Calculated properties

- copper (Fm-3m, #225), substitutional-interstitial Al-B pair (Al on the Cu site), 108-site supercell, pair separation 2.15 Å, 4 common host neighbors, B coordinated by 5 Cu: RPBE on rescaled r2SCAN geometries (remark: not checked against measurements; the lone B has another site of nearly the same energy) pair binding energy (positive when binding is favorable) -0.209 eV